| crystal | space group | case | theory | result |
|---|---|---|---|---|
| TiOsFeAl | F-43m | +1.2% biaxial strain in the (001) plane | HSE12s | calculated bandgap 0.0 eV |
| strontium zirconium oxide (SrZrO3) | R-3 | - | hybrid DFT (HSE06) | calculated bandgap 6.4 eV |
| MoO12W3 | I4mm | +2.4% uniaxial strain along [100], other dimensions held | DFT (r2SCAN) | strong-absorption edge at α = 10 × 10⁴ cm⁻¹ 1.988 eV; reflectance (589 nm) 24.81 %; n(589 nm) 2.879; n(193 nm) 1.437; imaginary part of the refractive index at 193 nm 0.898 |
| MoSe6W2 | P-6m2 | at 2 GPa | PET-OMat-S+D3(BJ) (machine-learned potential) | atomic volume 20 Å^3/atom |